| formula | method | calculated minimum direct energy gap [eV] | experiment |
|---|---|---|---|
| cubic Cu3N | HSE | 1.690 | Cu3N (Pm-3m): smallest direct gap = 2.21 eV (film, deposited in pure N2 at 3.5 Pa, Tauc plot) |